DFT-PBEsol predicts that Au₂GaSb (I4̄2d, tetragonal) (remark: doubtful: the cell is unstable against strain in DFT) has an elastic constant C11 of 60.30 GPa, an elastic constant C12 of 70.29 GPa, an elastic constant C13 of 87.49 GPa, an elastic constant C33 of 228.9 GPa and an elastic constant C44 of 4.85 GPa.